monoclinic double perovskite Sr2InNbO6, (010)-oriented surface, slab thickness = 8.6 Å
functional: HISS
calculated minimum direct band gap: 4.721 eV

NbAsO5 in P4/n, (100) surface, 9.9 Å film
functional: HSE12+SOC
calculated bandgap energy: 4.38 eV